Calculations on Ag1 As1 Fr2 [Cmcm] with r2SCAN+rVV10 yield a dNN(Ag–As) of 2.53 Å and a dNN(Fr–Ag) of 3.80 Å. With r2SCAN+rVV10, we obtain for La2 Np1 Te6 Tl3 [C2/m] a dNN(Np–Te) of 3.17 Å, a dNN(La–Te) of 3.22 Å and a dNN(Tl–Te) of 3.45 Å. With r2SCAN, we obtain for Hf2ZrNiPd3As4 [Pm] a dNN(Ni–As) of 2.36 Å, a dNN(Pd–As) of 2.48 Å, a dNN(Hf–As) of 2.66 Å and a dNN(Zr–As) of 2.77 Å. With r2SCAN, we obtain for Ni1 Pt6 Rh1 [P4/mmm] a dNN(Ni–Pt) of 2.72 Å, a closest Pt–Pt contact distance of 2.72 Å and a dNN(Rh–Pt) of 2.74 Å. With r2SCAN+rVV10, we obtain for Au1 La1 Sb1 [P3m1] a dNN(Au–Sb) of 2.72 Å and a dNN(La–Au) of 3.17 Å. Calculations on Co3 Ni3 Te8 [R-3m] with r2SCAN yield a dNN(Ni–Te) of 2.45 Å and a dNN(Co–Te) of 2.54 Å. With r2SCAN, we obtain for B1 C1 Cu1 Y1 [P4/nmm] a dNN(B–C) of 1.45 Å, a dNN(Cu–B) of 2.24 Å and a dNN(Y–C) of 2.42 Å. Calculations on Ce1 F7 Hf1 [P21] with r2SCAN+U yield a dNN(Hf–F) of 2.00 Å and a dNN(Ce–F) of 2.28 Å. Calculations on Mg2ZrIr [F-43m] with r2SCAN yield a dNN(Mg–Ir) of 2.85 Å and a dNN(Mg–Zr) of 2.85 Å. With r2SCAN+rVV10, we obtain for C6H3Br3O2 [P212121] a dNN(H–O) of 0.97 Å, a dNN(C–H) of 1.08 Å, a dNN(C–O) of 1.34 Å, a closest C–C contact distance of 1.38 Å and a dNN(C–Br) of 1.89 Å. With r2SCAN+U, we obtain for FeSb(P2O7)2 [Pna21] a dNN(P–O) of 1.48 Å, a dNN(Sb–O) of 1.94 Å and a dNN(Fe–O) of 1.96 Å. Calculations on CaZrFe4Si4 [P4/mmm] with r2SCAN yield a closest Si–Si contact distance of 2.31 Å, a dNN(Fe–Si) of 2.36 Å, a dNN(Zr–Si) of 2.91 Å and a dNN(Ca–Si) of 2.94 Å. With r2SCAN, we obtain for Ba2 Mg3 [Fdd2] a closest Mg–Mg contact distance of 3.12 Å and a dNN(Ba–Mg) of 3.69 Å. With r2SCAN, we obtain for Fe1 In1 Ir1 Zr1 [F-43m] a dNN(Fe–In) of 2.80 Å, a dNN(Zr–Fe) of 2.80 Å and a dNN(Zr–Ir) of 2.80 Å. Calculations on Hf3 Pd2 Zn3 [P-62m] with r2SCAN yield a closest Zn–Zn contact distance of 2.71 Å and a dNN(Hf–Pd) of 2.72 Å. With r2SCAN+rVV10, we obtain for Ac1 Te6 Tl3 U2 [C2/m] a dNN(U–Te) of 3.17 Å, a dNN(Ac–Te) of 3.30 Å and a dNN(Tl–Te) of 3.40 Å. Calculations on HgCdI2 [R3m] with r2SCAN+rVV10 yield a dNN(Cd–I) of 2.99 Å and a dNN(Hg–I) of 3.86 Å. With r2SCAN, we obtain for P1 Rh1 Se1 [Pmn21] a dNN(P–Se) of 2.33 Å and a dNN(Rh–P) of 2.34 Å. Calculations on C2 P1 Se1 Ti4 [P-6m2] with r2SCAN yield a dNN(Ti–C) of 2.16 Å, a dNN(Ti–P) of 2.51 Å and a dNN(Ti–Se) of 2.61 Å. With r2SCAN, we obtain for Au4 Nb5 Si4 [I4/m] a dNN(Au–Si) of 2.48 Å and a dNN(Nb–Si) of 2.62 Å. With r2SCAN, we obtain for ordered Hf0.5Ti0.5Zn [P4/mmm] a dNN(Hf–Zn) of 2.84 Å and a dNN(Ti–Zn) of 2.84 Å. Calculations on Cs2 In1 K1 Sb2 [Ibam] with r2SCAN+rVV10 yield a dNN(In–Sb) of 2.93 Å, a dNN(K–Sb) of 3.46 Å and a dNN(Cs–Sb) of 3.80 Å. With r2SCAN+rVV10, we obtain for C4H2N3S2 [P-1] a dNN(C–H) of 1.08 Å, a dNN(C–N) of 1.32 Å and a dNN(N–S) of 1.64 Å. With r2SCAN, we obtain for Al2 Mn1 Y6 [P-62m] a dNN(Y–Mn) of 2.95 Å and a dNN(Y–Al) of 3.23 Å.